Simulation summary

CH2C(OH)CHCO on Ru(0001) by r2SCAN+rVV10//rev-vdW-DF2 (remark: the same calculation in rev-vdW-DF2 missed its lab check) → chemisorption or physisorption energy (negative if bound) -4.00 eV, formation energy relative to CH4(g), H2O(g) and H2(g) 3.82 eV
CH4-adsorbed α-quartz SiO2 (0001) surface, 9.7 geminal silanol groups/nm², associative (non-dissociative) adsorption at 0.70 nm⁻² by RPA@PBEsol//r2SCAN+rVV10 (remark: the same calculation in CCSD(T)-corrected RPA+rSE missed its lab check) → E_slab+ads − E_slab − E_ads,free -0.08 eV